hexagonal IrGa2 [P-62m, No. 189], (10-10) surface plane, 12.3 Å film; LDA; E_vac − EF: 4.83 eV
SrMg2Ir2, (100)-oriented film, about 11 Å thick (on the ordered crystal's own axes), with Ru for the outermost Ir; r2SCAN; E_vac − EF: 3.67 eV